Simulation summary

Formula	System	Method	Remark	Result
scandium-doped HfO2 in the polar Pca2_1 phase, Sc on 6.25% of cation sites with compensating V_O on 1.56% of O sites	(001) film with ε_xx = ε_yy = -2% in the film plane, one Hf30Sc2O63 SQS supercell, all polar units switched together via the tetragonal phase	HSE06 on r2SCAN+rVV10 geometries	not checked against measurements	polarization switching barrier 60.6 meV per formula unit
indium-doped HfO2 in the polar Pca2_1 phase, In on 6.25% of cation sites with compensating V_O on 1.56% of O sites	(001) film with ε_xx = ε_yy = +2% in the film plane, one Hf30In2O63 SQS supercell, all polar units switched together via the tetragonal phase	DFT (PBEsol)	not checked against measurements; the tetragonal structure is no minimum here, so the path may pass by others	polarization switching barrier 54.0 meV per formula unit; end-point energy difference of the switching path (final minus initial) at fixed dopant arrangement 0.9 meV per formula unit; spontaneous polarisation along c, taken as half the switched charge 43.8 μC cm⁻²
Sr/Ta co-substituted Pca2₁ HfO2 (Sr on 3.12% of cation sites, Ta on 6.25% of cation sites)	zero pressure, single Hf29Ta2SrO64 SQS realization, uniform (no nucleation or domain walls) switching through the tetragonal phase	HSE06 on r2SCAN+rVV10 geometries	not checked against measurements	polarization switching barrier 65.0 meV per formula unit
La–Sc co-doped polar o-phase ZrO2 (Pca2_1) with La on 6.25% and Sc on 6.25% of cation sites, compensated by vacancies on 3.12% of O sites	fully relaxed, one Zr28La2Sc2O62 SQS, uniform shift-across (SA) switching path through Pbcm, O passing through the cation planes	DFT (LDA)	not checked against measurements; a more distorted form of the stress-free polar phase is lower	polarization switching barrier 125.1 meV per formula unit; end-point energy difference of the switching path (final minus initial) at fixed dopant arrangement -9.4 meV per formula unit; spontaneous polarisation along c, taken as half the switched charge 69.2 μC cm⁻²
polar o-phase of Hf0.5Zr0.5O2 (Pca2₁)	(011) film, -1% biaxial strain, one Hf16Zr16O64 SQS, lowest-barrier unconstrained switching path found, 32 f.u.	DFT (PBEsol)	not checked against measurements	polarization switching barrier 32.0 meV per formula unit
scandium-doped Hf0.25Zr0.75O2 in the polar Pca2_1 phase, Sc on 12.5% of cation sites with compensating V_O on 3.12% of O sites	fully relaxed, one Zr21Hf7Sc4O62 SQS, lowest unconstrained polarization switching pathway found for 32 f.u.	DFT (PBEsol)	not checked against measurements; its saddle is one of uniform reversal	polarization switching barrier 11.7 meV per formula unit
Al–Y co-doped polar o-phase HfO2 (Pca2_1) with Al on 3.12% and Y on 3.12% of cation sites, compensated by vacancies on 1.56% of O sites	fully relaxed, one Hf30AlYO63 SQS, uniform shift-across (SA) switching path through Pbcm, O passing through the cation planes	DFT (LDA)	not checked against measurements	polarization switching barrier 143.7 meV per formula unit; end-point energy difference of the switching path (final minus initial) at fixed dopant arrangement -0.7 meV per formula unit; spontaneous polarisation along c, taken as half the switched charge 69.5 μC cm⁻²
polar orthorhombic (Pca21) HfO2 with Tm on 12.5% of the cation sites and compensating vacancies on 3.12% of the O sites	stress-free, one quasi-random Hf28Tm4O62 cell, uniform polarization reversal through the tetragonal structure	HSE06 on r2SCAN+rVV10 geometries	not checked against measurements	polarization switching barrier 37.4 meV per formula unit